First-principles data

We ran PET-OMAD-S (machine-learned potential) on InZnLi (space group C2/m, #12) and found that its minimum optical phonon frequency ω_min at the Γ point (imaginary modes negative) is 51.57 1/cm.
We ran PET-OMat-S (machine-learned potential) on Ta2GaInO8 (space group Cm, #8) and found that its minimum optical phonon frequency ω_min at the Γ point (imaginary modes negative) is 74.21 1/cm.
When CSe2 (space group Pa-3, #205) (pressurized to 1.5 GPa) is calculated with r²SCAN+rVV10, the minimum optical phonon frequency ω_min at the Γ point (imaginary modes negative) is 34.40 1/cm.
We ran PET-MAD-S 1.6 (machine-learned potential) on In5RhSc (space group P4/mmm, #123) and found that its minimum optical phonon frequency ω_min at the Γ point (imaginary modes negative) is 70.42 1/cm.
When NdSBr (space group P4/nmm, #129) is calculated with GGA-PBEsol, the minimum optical phonon frequency ω_min at the Γ point (imaginary modes negative) is 58.79 1/cm.
We ran rVV10 on C24H12B2N4S4 (space group P-1, #2) (pressurized to 1.5 GPa) and found that its minimum optical phonon frequency ω_min at the Γ point (imaginary modes negative) is 41.24 1/cm.
We ran GGA-PBEsol on Cd3Al3Rh4Ir2 (space group Pmmm, #47) and found that its minimum optical phonon frequency ω_min at the Γ point (imaginary modes negative) is 87.01 1/cm.
We ran PET-MAD-S 1.6 (machine-learned potential) on SnAu2Ag2 (space group P3m1, #156) and found that its minimum optical phonon frequency ω_min at the Γ point (imaginary modes negative) is 33.10 1/cm.